scalar-relativistic PBE0 run on Ne + Cl system (two neutral atoms in free space), lowest state found, impact parameter b = 0, vs. Ecm (remark: not checked against measurements) finished: distance of closest approach (at 1 eV) = 1.970 Å, distance of closest approach (at 3 eV) = 1.692 Å, distance of closest approach (at 10 eV) = 1.364 Å, distance of closest approach (at 30 eV) = 1.050 Å, distance of closest approach (at 100 eV) = 0.783 Å, distance of closest approach (at 300 eV) = 0.582 Å
DFT (PBEsol) run on wurtzite ZnO (space group P63mc), Cu migration by the interstitial mechanism, path: the lowest for long-range travel within one plane, charge +1 (remark: a rival form or path lies close; not checked against measurements) finished: migration volume (positive if pressure raises the barrier) = -2.5 Å³, slope of the migration barrier with tensile biaxial strain in the (001) plane = 6 meV/%, slope of the migration barrier with tensile strain under uniaxial stress along [100] (minimum over orientations) = -8 meV/%, slope of the migration barrier with tensile strain under uniaxial stress along [100] (maximum over orientations) = 8 meV/%
hybrid DFT (HSE06) run on c-Si, Co interstitial (Co_i), in the lowest-energy configuration along its migration path (remark: a rival form or path lies close; the same calculation in r2SCAN missed its lab check) finished: relaxation volume (charge 0) = 0.3 Å³
transition-state theory on r²SCAN+rVV10 run on wurtzite CoO(0001) with 5.7 bridging OH per nm² (a model of cobalt's native oxide), reaction O-H* + HfCp(OMe)3 → O-Hf(C5H5)(OMe)2* + MeOH (HfCp(OMe)3 = (cyclopentadienyl)trimethoxohafnium), 1.40 nm² cell, gas at 10 Pa (remark: not checked against measurements) finished: Arrhenius activation energy of desorption of the gaseous product (250 °C) = 0.68 eV, log10 of the prefactor of desorption of the gaseous product in s⁻¹ (250 °C) = 17.0, log10 of the rate constant of desorption of the gaseous product in s⁻¹ (250 °C) = 10.5
scalar-relativistic Hartree-Fock run on Sc + La system (two neutral atoms in free space), zero of energy at infinitely separated atoms, lowest electronic state obtained (remark: not checked against measurements) finished: interaction energy (0.7 Å apart) = 634.1 eV, interaction energy (0.8 Å apart) = 405.6 eV, interaction energy (0.9 Å apart) = 272.2 eV, interaction energy (1 Å apart) = 183.1 eV, interaction energy (1.1 Å apart) = 122.3 eV, interaction energy (1.2 Å apart) = 83.40 eV
hybrid DFT (HSE06) run on interstitial H2O (molecular or as 2 OH) in a-In-Ga-Zn-O with In:Ga:Zn = 2:1:1, at a site beside a void where it rests at charge 0 as two hydroxyls, with O bonded to Zn at 1.97 Å, Zn at 2.04 Å, Ga at 2.08 Å, and O bonded to Zn at 2.01 Å, In at 2.23 Å, In at 2.35 Å, Fermi level at the conduction band minimum, against water vapour (remark: a learned potential made the glass; not checked against measurements, and a related check on crystals missed; without dispersion; one site in one model; includes a lasting rearrangement of the glass) finished: formation energy (charge 0) = -0.72 eV
DFT (r2SCAN) run on Ga-Zn-O in the amorphous phase (Ga:Zn at. ratio 1:5), Zn atom (neighbours O at 1.92, 1.97 and 2.00 Å; nearest metal Zn at 2.91 Å; 2.0 Å from the defect) at an O vacancy (charge +1; the missing O was bonded to 4 Zn; nearest metals Zn at 1.5 Å, Zn at 2.0 Å, Zn at 2.0 Å, Zn at 2.9 Å and Zn at 3.5 Å) (remark: not checked against measurements; a learned potential made the glass; the isotropic part lacks core polarization; this form is never the stable one in HSE06) finished: isotropic ⁶⁷Zn hyperfine coupling = 159 MHz, principal ⁶⁷Zn hyperfine value (smallest in size) = 149 MHz, principal ⁶⁷Zn hyperfine value (middle in size) = 151 MHz, principal ⁶⁷Zn hyperfine value (largest in size) = 175 MHz
transition-state theory on r²SCAN+rVV10 run on amorphous SiO2 with 4.1 OH per nm², HfCl4 adsorbed on a full inhibitor layer of methanesulfonic acid (bound by MeSO3H + OH* → CH3SO3* + H2O; 3.4 per nm²), less one molecule per cell,, 1.45 nm² cell (remark: not checked against measurements; one patch of a glass that a learned potential made; the slab has a lower form; with estimated vibrations) finished: Arrhenius activation energy of molecular desorption (250 °C) = 1.23 eV, log10 of the prefactor of molecular desorption in s⁻¹ (250 °C) = 17.9, log10 of the rate constant of molecular desorption in s⁻¹ (150 °C) = 3.2, log10 of the rate constant of molecular desorption in s⁻¹ (250 °C) = 6.0, log10 of the rate constant of molecular desorption in s⁻¹ (350 °C) = 7.9
HSE06 on r²SCAN+rVV10 geometries run on wurtzite-type Al0.67Sc0.33N with gallium substituted on 16.7% of the cation sites, ε = +3% (biaxial), (0001) film, Al24Sc16Ga8N48 SQS supercell, collective wurtzite-to-wurtzite inversion via the layered-hexagonal geometry finished: calculated band gap (at the transition state) = 2.75 eV
HSE06 on r²SCAN geometries run on amorphous InGaZnO4 cooled from the melt at 3 K/ps, O atom (bonded to 2 In and 1 Ga at 1.86 to 2.08 Å), pristine structure from quench run 7 (remark: such values missed their lab check; a learned potential made the glass) finished: quadrupole coupling C_Q of ¹⁷O = 5.03 MHz
rev-vdW-DF2//r²SCAN+rVV10 run on amorphous TiO2 with 4.1×10¹⁴ OH/cm², reaction [C4H9S]* + TiCl4 → Cl* + [C4H9S]TiCl3 at a full inhibitor layer of butanethiol (bound by BuSH + OH* → C4H9S* + H2O; 2.7 per nm²), supercell area of 1.46 nm² (remark: not checked against measurements; in the adsorbed product the ligand only bridges to the surface; one patch of a glass that a learned potential made) finished: reaction energy (from the separated reactants to the adsorbed products) = -0.95 eV
harmonic transition-state theory on r²SCAN+rVV10//rev-vdW-DF2 run on elementary step AlH(CH3)Br* → AlHBr* + CH3* on Al3Sc(111) with mixed Al/Sc termination (remark: the same calculation in rev-vdW-DF2 missed its lab check on barriers) finished: log10 of the forward rate constant in s⁻¹ (200 °C) = 3.3, log10 of the forward rate constant in s⁻¹ (300 °C) = 4.9, log10 of the forward rate constant in s⁻¹ (400 °C) = 6.0, log10 of the backward rate constant in s⁻¹ (300 °C, per site at unit coverages) = 7.0, log10 of the reaction probability per collision from the gas (300 °C) = 0.0